Computed values

Within PET-OMAD-S (machine-learned potential), BeSTe2Zn2 [#186] (-3% biaxial strain in the (11-20) plane) is found to have a strain energy of 15.01 meV/atom and a direction-averaged in-plane stress σip (positive for tension) of -3.421 GPa. Within GGA-PBEsol, lithium tetrachlorogallate (LiGaCl4) [#82] is found to have a formation energy from the elements of -1.42 eV per atom.